{"formula": "potassium stannate", "sg": "Pnma", "xc": "HSE06", "electronic permittivity": 2.83, "refractive index": 1.68, "birefringence": 0.115, "reflectance below the gap": 0.065, "electronic polarisability [Å³ per formula unit]": 9.46}
{"formula": "Cu3NbS2Te2", "sg": "Cmm2", "xc": "r²SCAN", "electronic permittivity": 7.67, "ionic permittivity": 0.31, "refractive index": 2.77, "birefringence": 0.216, "reflectance below the gap": 0.220, "electronic polarisability [Å³ per formula unit]": 30.9}
{"formula": "double perovskite NiO6Sr2U", "xc": "r²SCAN+U and HSE06", "electronic permittivity": 4.16, "ionic permittivity": 9.45, "refractive index": 2.04, "birefringence": 0.015, "reflectance below the gap": 0.117, "electronic polarisability [Å³ per formula unit]": 16.7}
{"formula": "ZnIn2SeS3", "sg": "P1", "xc": "r²SCAN and r²SCAN+rVV10", "electronic permittivity": 5.92, "ionic permittivity": 3.37, "refractive index": 2.43, "birefringence": 0.019, "reflectance below the gap": 0.174, "electronic polarisability [Å³ per formula unit]": 25.4}
{"formula": "PrP3O9·3H2O", "sg": "P-6", "xc": "HSE06", "electronic permittivity": 2.46, "refractive index": 1.57, "birefringence": 0.049, "reflectance below the gap": 0.049, "electronic polarisability [Å³ per formula unit]": 18.5}
{"formula": "digallium pentatelluride", "sg": "C2/m", "xc": "HSE06", "electronic permittivity": 11.7, "refractive index": 3.42, "birefringence": 1.194, "reflectance below the gap": 0.300, "electronic polarisability [Å³ per formula unit]": 41.8}
{"formula": "GaLuO3", "sg": "P63cm", "xc": "HSE06", "electronic permittivity": 3.73, "refractive index": 1.93, "birefringence": 0.008, "reflectance below the gap": 0.101, "electronic polarisability [Å³ per formula unit]": 6.71}
{"formula": "AuLaSeSrTe2", "sg": "Cmcm", "xc": "HSE06", "electronic permittivity": 8.18, "refractive index": 2.86, "birefringence": 0.027, "reflectance below the gap": 0.232, "electronic polarisability [Å³ per formula unit]": 30.2}